Compound  System  Method  Remark  Quadrupole coupling C_Q of ¹⁷O [MHz]  Field-gradient asymmetry η
amorphous InGaZnO4 of low density (5.53 g/cm³)  O atom (bonded to 2 In and 1 Zn at 2.01 to 2.11 Å), defect-free, quenched sample 8  r2SCAN  such values missed their lab check; a learned potential made the glass  5.09  0.09